First-principles data

| formula | case | method | mean Al–Te distance over 4 neighbors of the defect Al atom in a 64-site cell with one k-point [Å] |
|---|---|---|---|
| zinc-blende ZnTe | Al incorporated on the Zn sublattice (Al_Zn), charge +1, Td symmetry | HSE06 at r2SCAN's lattice | 2.633 |